{"formula": "Cs3Cr2Cl9", "sg": "P63/mmc", "xc": "r²SCAN+U+rVV10 and HSE06", "static dielectric constant": 5.1}
{"formula": "Ge3AsP2", "sg": "C2/m, no. 12", "xc": "r²SCAN and r²SCAN+rVV10", "static dielectric constant": 12.4}